DFT-LDA gives rutile TiO2 with 2 Al for Ti and 1 O vacancy in 16 formula units (lowest arrangement found, (110) film at 0% biaxial strain, space group Fmm2, the ideal rutile cell's axes a ≤ b, single domain at 0 K and fixed strain) (remark: the same calculation in r2SCAN+rVV10 missed its lab check; functionals disagree on whether it's polar; for one orientation of the dopants; the cell is polar, so this may be a frozen ferroelectric's response; undoped rutile TiO2 comes out much too soft) a lowest principal static dielectric constant of 60.1, a second-largest eigenvalue of the total (electronic + ionic) dielectric tensor of 102 and a static dielectric constant κ along the highest-permittivity principal axis of 434.
r²SCAN on HSE06 geometries predicts that a Mg-for-Al substitution next to H in an interstitial position (Mg_Al–H_i) in sapphire (alumina) (charge -1, spin 1/2, about C3 symmetry, nucleus: O with 3 Al at 1.82 to 1.91 Å and 1 Mg at 1.99 Å, 2.1 Å from the atom with the most spin, mean of 3 alike) (remark: this charge is never the stable one; in a test radical the isotropic part was over 25% off the all-electron value) has an a_iso(¹⁷O) of -35.1 MHz and an electron–nuclear dipolar coupling constant T for ¹⁷O (A∥ = A_iso + 2T) of -8.55 MHz.
r²SCAN predicts that P on O's site in monoclinic HfO2 [P21/c] (on the O site with 3 Hf neighbours at a mean 2.08 Å, net spin 0 μB at charge +3 and 1 μB at charge +2, in a metastable form at charge +3) (remark: it has rearranged away from the named sites; one charge is never the lowest (negative U); such energies were too low in their lab check) has an Eem for electron capture at q = +3 (vertical, if radiative) of 0.93 eV and a vertical photoionization energy for electron emission from charge state +2 of 4.26 eV.
rev-vdW-DF2 predicts that In in place of one Si atom 2.7 Å below the Si-terminated IrSi(011) surface (axes b < a < c) (remark: this method missed its lab check on pure metals) has a ΔE for host + InH3(g) → host with In in place of one Si + 3/2 H2(g) + Si(s) of -0.24 eV.
r²SCAN-D4//ωB97X-D3(BJ) predicts that the gas-phase electron-impact dissociative ionization SiHF3 + e⁻ → F⁺ + SiHF2 + 2e⁻ (remark: not checked against measurements) has an Eth (thermochemical, 0 K) of 24.35 eV.
r²SCAN + a Boltzmann size-effect model predicts that L10 CdPd ((111) top surface, current in that plane and perpendicular to [1-10], single crystal with fully diffuse surfaces) (remark: not checked against measurements; its bulk resistivity comes from a calculation that missed its lab check) has a ρ_film (5 nm, 295 K) of 10.8 μΩ cm, a ρ_film (10 nm, 295 K) of 7.14 μΩ cm and a ρ_film (20 nm, 295 K) of 5.06 μΩ cm.
ωB97M-V/SMD//B3LYP-D4 predicts that OH⁻ attack on a SiH2(GeH3)-GeH3 cluster representing SiGe with Si–Ge bond rupture in aqueous medium (3 further explicit waters, etchant at 1 mol/L, associative path) (remark: this method missed its lab check; no saddle was found, so a constrained structure stands in for it; in ωB97M-V/SMD it lies below a neighboring minimum, so is no barrier from that side) has a Gibbs energy at 25 °C of the second transition state, where the silicon–germanium bond breaks, referenced to infinitely separated reactants of 23.4 kJ mol⁻¹.
HSE06-D3(BJ)//r²SCAN+rVV10 with a ωB97M-V cluster correction predicts that the etch step (*O)GeF3 + HCl(g) → *OH + GeClF3(g) (HCl breaking the last Ge-O back bond; once the site has reacted with 2 HF; Ge in place of the reacting Si atom; the site also has a dative bond to *OH) on α-cristobalite SiO2(101) slab terminated by 4.9 single Si–OH groups per nm² of surface (1.63 nm² cell) (remark: not checked against measurements; a better way to the gas may need less) has a desorption energy E_des of the volatile product of 0.51 eV.
r²SCAN gives a N-for-O substitution (N_O) in cuprite cuprous oxide (charge -1, Td symmetry, local vibrational mode: the only one, 3-fold degenerate) (remark: its lab check passed, but had no case like this) a harmonic frequency ω of 703 cm-1 and a harmonic vibrational frequency with the defect's ¹⁴N replaced by ¹⁵N of 685 cm-1.
ωB97M-V//ωB97X-D3(BJ) gives gaseous Ga(NH2)2⁺ (cation of: diamidogallium) a ground-state multiplicity of 1.
harmonic transition-state theory on rev-vdW-DF2 predicts that the reaction AlCl* → Al* + Cl* on Cu(111) (remark: this method missed its lab check on barriers) has a 200 °C forward rate constant, log10(k/s⁻¹) of 2.7, a 300 °C forward rate constant, log10(k/s⁻¹) of 4.4, a 400 °C forward rate constant, log10(k/s⁻¹) of 5.7, a log10(k_rev/s⁻¹) at 300 °C, per site at unit coverages of 12.3 and a log10 of the reactive sticking probability at 300 °C of 0.0.
r²SCAN ΔSCF on r²SCAN+rVV10 geometries gives a C atom (bonded to 3 H and S) of intact adsorbed MeSH on (111)-oriented CoSi2 with a bare surface ending in the atomic planes Si, Co, Si (coverage 0.91 per nm²) (remark: its lab check passed, but had no case like this) a C 1s core-level binding energy (CLBE, Fermi-level reference, aligned to one measured peak) of 284.77 eV.
r²SCAN+rVV10 gives anatase TiO2 co-doped with 1 Bi on Ti and 1 F on O sites per 8 formula units (lowest arrangement found, stress-free, space group Cm, the ideal anatase cell's axes a ≤ b) (remark: not checked against measurements; functionals give different space groups; includes local shifts around the defects) a site-averaged Ti polar displacement δa of 0.021 Å, a polar displacement parallel to b averaged over titanium sites of 0.000 Å and a mean polar displacement Δ_Ti along c of 0.067 Å.
r²SCAN with semicore states gives an O atom (bonded to 4 In at 2.20 to 2.44 Å) in amorphous In-Ga-Zn-O (In:Ga:Zn = 10:1:1) (defect-free, quenched sample 2) (remark: such values missed their lab check; a learned potential made the glass; the sign means little, as η is near 1) a ¹⁷O quadrupole coupling C_Q (eQV_zz/h) of 2.63 MHz.
harmonic transition-state theory on RPBE//rev-vdW-DF2 gives the reaction HCHO* → HCO* + H* on Al-terminated θ-CuAl2(001) a 200 °C forward rate constant, log10(k/s⁻¹) of -0.3, a 300 °C forward rate constant, log10(k/s⁻¹) of 2.2, a 400 °C forward rate constant, log10(k/s⁻¹) of 3.9, a log10(k_rev/s⁻¹) at 300 °C, per site at unit coverages of 5.9 and a log10 of the reactive sticking probability at 300 °C of -0.1.
rev-vdW-DF2 gives the H-transfer step from adsorbed CH2CHO to the Mo(110) surface, CH2CHO* → CH2CO* + H* (remark: this method missed its lab check) a barrier height from the adsorbed reactant to the transition state of 0.57 eV.
HSE predicts that substitutional La at the Ta site in an amorphous Al2O3 stack between TaN(001) electrodes with 4.8 extra O/nm² (0.8 Å from the electrode's outer plane at interface 1, at a site bonded to 5 N + 1 O, 8.0×10¹³ per cm²) (remark: one site in one model) has a net atomic charge of La from Bader analysis of 2.06 e.
HSE06 on r²SCAN geometries gives an In atom (neighbours O at 2.09, 2.11, 2.11, 2.20 and 2.39 Å; nearest metal Zn at 3.28 Å; 2.47 Å from the defect) at an O vacancy holding one H (charge 0; as H on metal; the missing O was bonded to 3 In and 1 Ga; nearest metals Ga at 1.7 Å, In at 2.0 Å, In at 2.3 Å, In at 2.5 Å and Ga at 3.4 Å) in non-crystalline InGaZnO4 (remark: a learned potential made the glass; this form is never the stable one in HSE06) a s contribution to the local spin moment in the PAW sphere of 0.006 electrons, a p-projected spin density integrated over the atomic PAW sphere of 0.002 electrons and a d contribution to the atomic spin moment inside the PAW sphere of 0.001 electrons.
rev-vdW-DF2 gives CH2CHN(CH2)CH2/NiSi2(111) (Si-terminated) a Bader charge on the adsorbate (net) of -1.18 e, a ΔΦ_ads at an area of 1.15 nm² per adsorbate of -0.94 eV and a highest harmonic vibrational frequency of the adsorbate of 3069 cm-1.
PBEsol on r²SCAN+rVV10 geometries gives Y_Zr–V_O pair at the 180° (100) DW in polar o-phase ZrO2 (Pca2_1) (with the tetragonal pattern kept and the polar layers in register, charge +1, defect at (0, 0, 0) and (0.25, -0.25, 0.25) of the non-polar parent's cell, 3-fold O site, one defect per 51 Å² of wall) (remark: not checked against measurements; the defect changes its form as the wall passes; uncorrected for its images' field, which can attract the wall) a magnitude of ΔE between the domains on either side of the wall of 0.092 eV.
PW6B95-D3(BJ)//ωB97X-D3(BJ) predicts that gaseous RhCl3 (remark: a ground state's spin is unsure) has a singlet–triplet splitting E(T) − E(S) of -3.1 kJ mol⁻¹ and an energy of the quintet relative to the singlet of 22.2 kJ/mol.
harmonic transition-state theory on rev-vdW-DF2 predicts that the loss of one H atom from adsorbed CH3OH to the Al/Co-terminated CoAl(110) surface, leaving CH3O* and H* (remark: this method missed its lab check on barriers) has a 200 °C forward rate constant, log10(k/s⁻¹) of 10.0, a 300 °C forward rate constant, log10(k/s⁻¹) of 10.4, a 400 °C forward rate constant, log10(k/s⁻¹) of 10.8, a log10(k_rev/s⁻¹) at 300 °C, per site at unit coverages of -0.5 and a log10 of the reactive sticking probability at 300 °C of -0.5.
r²SCAN gives planar-constrained hexagonal h-GaN with 16.7% of the cations replaced by Sc (clamped to the wurtzite phase's (0001) plane at -2% biaxial strain, one quasi-random Ga40Sc8N48 cell) (remark: not checked against measurements) a ΔE vs. wurtzite film of 550.9 meV per formula unit.
HSE06-D3//r²SCAN+rVV10 gives XeF2 adsorbed on bare AlN(10-10) (coverage 1.08 per nm², reacted: split into Xe (on Al) and 2 × F (on Al), 2 Xe-F bonds opened) (remark: not checked against measurements) a reactive adsorption energy relative to the gas-phase molecule (negative = exothermic) of -7.04 eV.